When Ni(iPr-amd)2 adsorbed on Ni/Si-terminated NiSi(111) precovered with 3.9 I per nm² (1.54 nm² cell, iPr-amd: N,N'-diisopropylacetamidinate) is calculated with rev-vdW-DF2, the longest C-C bond length within the adsorbate is 1.54 Å, the Ni-N bond length within the adsorbate is 1.90 Å, the longest C-N bond length within the adsorbate is 1.46 Å and the Ni-C bond length within the adsorbate is 2.35 Å. We ran rev-vdW-DF2 on cyclo-CH₂CH₂CH₂CH₂CH₂ adsorbed on Pt(111) and found that its longest C-C bond length within the adsorbate is 1.55 Å.